DFT results

According to rev-vdW-DF2, the band of the antisymmetric deformation of CH3 bonded to C (2 modes per cell) at the reacting site after the step O-MoCl4* + AlEt3 → O-MoEtCl3* + AlEt2Cl (earlier: MoCl5 binds at O-H and loses Cl as HCl) on SiO2(101) (α-cristobalite, 4.9 single silanols/nm²) (1.6 nm² cell) (remark: such values missed their lab check in r2SCAN+rVV10; the product may have lower forms) has an intensity-weighted band centre (harmonic) of 1429 cm-1.

At the ωB97M-V//r2SCAN+rVV10 level, Si2Cl6 adsorbed on hydroxylated monoclinic HfO2(001), with 7.6 bridging OH per nm² (coverage 0.95 per nm², intact) (remark: not checked against measurements; partly dissociated, with a bond stretched by over 18%) shows an Ead (negative values indicate attraction to the surface) of -2.40 eV.